When a Ga atom (bonded to 4 O; 2.73 Å from the defect) at interstitial H (charge +1; as a hydroxyl; nearest metals In at 2.5 Å, In at 2.7 Å, Ga at 2.7 Å, Ga at 2.9 Å and In at 3.1 Å) in amorphous InGaZnO4 is calculated with LAK on r²SCAN geometries (remark: such values missed their lab check; a learned potential made the glass), the quadrupole coupling C_Q of ⁷¹Ga is 9.3 MHz. When a Ga atom (bonded to 5 O at 1.89 to 2.06 Å) in amorphous In-Ga oxide (In:Ga = 1:2) (defect-free, quenched sample 1) is calculated with HSE06 on r²SCAN geometries (remark: such values missed their lab check; a learned potential made the glass), the quadrupole coupling C_Q of ⁷¹Ga is -21.2 MHz.